Sc<sub>6</sub>Sn<sub>2</sub>S in P-3m1 by DFT-PBEsol → formation energy per atom -0.82 eV per atom
CuIn3As2Te2 in P-4m2, Mn substituting for Cu, 1 in 4 by DFT (r2SCAN) (remark: doubtful: the moment doesn't fit the electron count, so bands are partly filled on this k-mesh) → theoretical highest occupied to lowest unoccupied eigenvalue gap 0.000 eV
FrZnAs in P6<sub>3</sub>/mmc, Li<sub>i</sub>[0] defect, 24-atom cell, from the pure elements by r²SCAN+D3(BJ)-ATM → E<sub>form</sub> 1.54 eV
Fe<sub>5</sub>Co<sub>2</sub>Pt<sub>2</sub>Ni in P4mm, (110) surface plane, 3.8 Å film by r²SCAN+rVV10 → WF 4.86 eV
MgSc2Se in R-3m, (11-20) surface, 3.6 Å film by r²SCAN+D3(BJ)-ATM → theoretical energy gap 0.00 eV
Ir<sub>3</sub>PtNi<sub>4</sub>Si<sub>8</sub> in Pm, Va<sub>Si</sub>[0] defect (site 6 of 8), 32-atom cell, from the pure elements by DFT (r2SCAN) → E<sub>form</sub> 2.35 eV
InAl4PSb4 in I-4 by DFT (r2SCAN) → hole effective mass (harmonic mean over directions) 0.237 m0
Au<sub>5</sub>Ag<sub>2</sub> in C2/c, (001) surface plane, 14.9 Å film by DFT (r2SCAN) → surface energy 1.06 J m⁻²
MnCo<sub>3</sub>Al<sub>4</sub> in P4/mmm by hybrid DFT (HSE06) (remark: doubtful: it includes the strain energy of another functional's geometry) → formation energy per atom -0.36 eV per atom
Ru<sub>2</sub>PtCuAl<sub>2</sub> in Cmmm by WC → D(E) averaged from about 0.2 eV below to about 0.2 eV above E<sub>F</sub> 0.880 states/eV per atom
Au3Ag3Al2 in P-62m, Hg substituting for Au, 1 in 9 by DFT (r2SCAN) → substitutional energy 1.07 eV
Hf<sub>2</sub>NbGa in P4/mmm, (110) surface plane, 12.1 Å film by WC (remark: doubtful: it includes the strain energy of another functional's geometry) → surface energy 1.96 J m⁻²
MgCdHg<sub>3</sub>Te<sub>5</sub> in Cm, As<sub>Te</sub> defect (next to 3 Cd and 1 Hg), 1 in 15 by DFT (r2SCAN) → substitutional energy 1.32 eV
Ir<sub>3</sub>Co<sub>4</sub>Ag in P2/m, Mn<sub>Co</sub> defect (site 1 of 3), 1 in 16 by DFT (r2SCAN) (remark: doubtful) → substitutional energy -0.72 eV
Mg2Pb2Se3Te in P1 by MS1 → hole effective mass (harmonic mean over directions) 0.331 m0
NbPd<sub>14</sub>Ag in P4/mmm, Pt<sub>Pd</sub> defect (site 1 of 5), 1 in 28 by hybrid DFT (HSE06) → D(E) averaged from about 0.4 eV below to about 0.4 eV above E<sub>F</sub> 0.655 states/eV per atom